Calculated properties

DFT-PBEsol gives manganese diffusion along the Σ5 (310)[001] symmetric tilt grain boundary in fcc rhodium (remark: the same calculation in r2SCAN missed its lab check) a migration energy of the Mn–vacancy pair on Rh sites along [001] of 0.80 eV, a migration energy of the Mn–vacancy pair on Rh sites along [1-30] of 0.99 eV, a manganese interstitial or interstitialcy migration barrier in the [001] direction of 0.76 eV and a manganese interstitial or interstitialcy migration barrier in the [1-30] direction of 0.95 eV.